Within PBEsol, In5As4Sb in R3m (at 2 GPa) is found to have a volume per atom of 28.4 Å^3/atom.